Simulation summary

r²SCAN+rVV10//rev-vdW-DF2 gives N<sub>2</sub>H<sub>4</sub> on the Ir(211) surface at a hexafluoroacetylacetonate precoverage of 1.6 nm⁻² (1.82 nm² cell, hfac: hexafluoroacetylacetonate) (remark: the same calculation in rev-vdW-DF2 missed its lab check on clean surfaces; the clean surface's cell may differ in width) a change in adsorption energy relative to the clean surface (positive = weaker binding) of -0.69 eV.
optB88-vdW//rev-vdW-DF2 predicts that B adatom on Rh(111) precovered with 23.5 B atoms per nm² (1.57 nm² cell) (remark: the same calculation in rev-vdW-DF2 missed its lab check on clean surfaces; the surface itself rearranges; the layer has a lower arrangement that the search missed; the search may have missed a lower arrangement of the layer; the clean surface's cell may differ in width) has a change in adsorption energy relative to the clean surface (positive = weaker binding) of -0.23 eV.
rev-vdW-DF2 gives NH<sub>2</sub>(ad) on a Mo(321) slab preloaded with 1.8 acac ligands per nm² (1.67 nm² cell, acac: acetylacetonate) (remark: this method missed its lab check on clean surfaces; the layer has a lower arrangement that the search missed; the clean surface's cell may differ in width) a change in adsorption energy relative to the clean surface (positive = weaker binding) of 0.06 eV.
optB88-vdW//rev-vdW-DF2 predicts that AlH3(N(CH3)3) adsorbed on Al/Ni-terminated NiAl(110) precovered with 3.0 Me-amd per nm² (1.64 nm² cell, Me-amd: N,N'-dimethylacetamidinate) (remark: the same calculation in rev-vdW-DF2 missed its lab check on clean surfaces; the clean surface's cell may differ in width; it binds differently on the clean surface) has a change in adsorption energy relative to the clean surface (positive = weaker binding) of 1.26 eV.